Simulation summary

β-NaFeO2-type GaLiSe2 was studied in G0W0 from r2SCAN, before the exciton, where its calculated G0W0 band gap without excitonic effects equals 3.78 eV. Within G0W0 from r2SCAN, before the exciton, Ga2MgGeN4 (space group I-42m) is found to have a calculated G0W0 band gap without excitonic effects of 3.79 eV.